DFT results

Within r2SCAN, Al in solid solution in Mo (space group #229) (remark: this method missed its lab check on differences between solutes) is found to have an equilibrium vacancy-mechanism diffusion activation energy Q, measured from its lowest-energy site of 4.52 eV.
Dissolved La in Rh (space group Fm-3m) was studied in optB86b-vdW on r²SCAN geometries (remark: the same calculation in r2SCAN missed its lab check on differences between solutes), where its equilibrium vacancy-mechanism diffusion activation energy Q, measured from its lowest-energy site equals 2.91 eV.
Within RPBE on r²SCAN geometries, Li in solid solution in Ru (space group #194) (remark: the same calculation in r2SCAN missed its lab check on differences between solutes) is found to have an equilibrium vacancy-mechanism diffusion activation energy Q, measured from its lowest-energy site of 4.25 eV.
Dissolved Al in Os (space group P63/mmc) was studied in r2SCAN (remark: this method missed its lab check on differences between solutes), where its equilibrium vacancy-mechanism diffusion activation energy Q, measured from its lowest-energy site equals 5.94 eV.
Mo in solid solution in Ir (space group #225) was studied in r2SCAN (remark: this method missed its lab check on differences between solutes; this route is in doubt), where its equilibrium vacancy-mechanism diffusion activation energy Q, measured from its lowest-energy site equals 4.61 eV.
Cu in solid solution in Nb (space group #229) was studied in PBEsol on r²SCAN geometries (remark: the same calculation in r2SCAN missed its lab check on differences between solutes), where its equilibrium vacancy-mechanism diffusion activation energy Q, measured from its lowest-energy site equals 3.62 eV.
Al in solid solution in W (space group #223) was studied in optB86b-vdW on r²SCAN geometries (remark: the same calculation in r2SCAN missed its lab check on differences between solutes), where its equilibrium vacancy-mechanism diffusion activation energy Q, measured from its lowest-energy site equals 6.17 eV.
Ag in solid solution in Re (space group #194) was studied in PBEsol on r²SCAN geometries (remark: the same calculation in r2SCAN missed its lab check on differences between solutes), where its equilibrium vacancy-mechanism diffusion activation energy Q, measured from its lowest-energy site equals 5.10 eV.
Within RPBE on r²SCAN geometries, Ni in solid solution in Ta (space group #229) (remark: the same calculation in r2SCAN missed its lab check on differences between solutes) is found to have an equilibrium vacancy-mechanism diffusion activation energy Q, measured from its lowest-energy site of 3.85 eV.
Co in solid solution in Cu (space group #225) was studied in r2SCAN (remark: this method missed its lab check on differences between solutes), where its equilibrium vacancy-mechanism diffusion activation energy Q, measured from its lowest-energy site equals 1.98 eV.
Within PBEsol on r²SCAN geometries, dissolved Mo in Ti (space group P63/mmc) (remark: the same calculation in r2SCAN missed its lab check on differences between solutes; this route is in doubt) is found to have an equilibrium vacancy-mechanism diffusion activation energy Q, measured from its lowest-energy site of 2.45 eV.
Cu in solid solution in Zr (space group #194) was studied in PBEsol on r²SCAN geometries (remark: the same calculation in r2SCAN missed its lab check on differences between solutes), where its equilibrium vacancy-mechanism diffusion activation energy Q, measured from its lowest-energy site equals 2.97 eV.
Within optB86b-vdW on r²SCAN geometries, Al in solid solution in Hf (space group #194) (remark: the same calculation in r2SCAN missed its lab check on differences between solutes) is found to have an equilibrium vacancy-mechanism diffusion activation energy Q, measured from its lowest-energy site of 3.30 eV.